Simulation summary

When layered hexagonal GaN co-doped with 16.7 cat% Mg and 16.7 cat% Zr, held flat (in-plane lattice fixed to that of wurtzite (0001) at 0% biaxial strain, one Ga32Mg8Zr8N48 special quasirandom structure) is calculated with DFT-LDA (remark: not checked against measurements), the ΔE relative to the wurtzite film is 325.9 meV per formula unit.

We ran DFT-LDA on layered hexagonal (held flat) AlN with Ca on 8.33% of the cation sites and Hf on 8.33% of the cation sites (clamped to the wurtzite phase's (0001) plane at -1% biaxial strain, one quasi-random Al40Ca4Hf4N48 cell) (remark: not checked against measurements) and found that its ΔE relative to the wurtzite film is 400.0 meV per formula unit.

When layered hexagonal (held flat) GaN with Gd on 33.3% of the cation sites (clamped to the wurtzite phase's (0001) plane at -3% biaxial strain, one quasi-random Ga32Gd16N48 cell) is calculated with r²SCAN (remark: not checked against measurements), the ΔE relative to the wurtzite film is 401.0 meV per formula unit.

When layered hexagonal AlN co-doped with 16.7 cat% Zn and 16.7 cat% Hf, held flat (in-plane lattice fixed to that of wurtzite (0001) at -1% biaxial strain, one Al32Zn8Hf8N48 special quasirandom structure) is calculated with HSE06 on r²SCAN+rVV10 geometries (remark: not checked against measurements), the ΔE relative to the wurtzite film is 387.2 meV per formula unit.